Calculated properties

Crystal, Space group, Case, Functional, Remark, Result, expt.
C54 TiSi2, -, at 12 GPa, PBEsol, -, maximum first-shell Si–neighbour separation r_max 2.698 Å; volume change -6.631 %, -
tetragonal PbHgS2, I4/mcm, -, LDA, -, volume 21.6 Å3/atom, -
monoclinic HfNbN2, C2/m, on the lattice of HfZrN2, PBEsol, -, calculated electronic band gap 0.00 eV, -
orthorhombic ordered Ge0.25Si0.75O2, Cmmm, +1.6% biaxial strain in the (001) plane, PBEsol, -, hole eff. mass (directional harmonic avg.) 1.302 m0; E(ε) − E(0) 5.504 meV/atom; mean in-plane stress σ_∥ (positive = tensile) 6.917 GPa, -
RuNiSi4, R-3m, at 2.5 GPa, r2SCAN, -, electronic DOS in a window of about ±0.2 eV centered on the Fermi energy 0.315 states/eV per atom, -
Rb2MgCoF6, P4/mmm, -, PBE+U, -, max. atomic spin moment m_s 2.770 Bohr magnetons, -
ScGaMgO4, R3m, -, MACE-MPA-0 (machine-learned potential), -, Voigt–Reuss–Hill shear modulus 63.46 GPa; E_Hill 167.3 GPa; elastic stiffness c11 241.7 GPa; elastic stiffness c12 124.1 GPa; elastic stiffness c13 104.9 GPa; elastic stiffness c33 229.8 GPa, -
cubic WO3, Pm-3m, -, PBE, -, E_f -2.14 eV per atom, "formation enthalpy = -843 kJ/mol, or -2.18 eV/atom (ReO3 type)"
D023-ZrGa3, I4/mmm, -, TPSS, -, calculated electronic band gap 0.00 eV, -
rutile GeO2, P42/mnm, -1.6% uniaxial strain along [100], SevenNet-l3i5 (machine-learned potential), without LO-TO splitting, ω_max(Γ) 800 cm-1, "unstrained GeO2 (rutile, P42/mnm): highest zone-centre phonon = 870 cm⁻¹ (single crystal, B2g, Raman)"
orthorhombic Ca2AgSn, Amm2, -1.6% uniaxial strain along [001], PBEsol, doubtful, E(ε) − E(0) 1.579 meV/atom, -
InB5P6, Cm, -, PBE+SOC, -, electronic DOS in a window of about ±0.4 eV centered on the Fermi energy 0.098 states/eV per atom, -
trigonal ZnSiN2, P3m1, -, HSE06@PBE, -, calculated electronic band gap 2.07 eV, -
orthorhombic Si2CGe, Pmn21, -, TPSS, -, electronic DOS in a window of about ±0.2 eV centered on the Fermi energy 0.126 states/eV per atom, -
ordered W0.5Mo0.5S2, -, "nanosheet, +0.75% biaxial strain in its plane", PBEsol, -, conduction band minimum below the vacuum level 4.16 eV, -
orthorhombic CsCNS, Pnma, -1% biaxial strain in the (001) plane, PBE+D3(BJ), -, electron effective mass m* 0.92 m0, -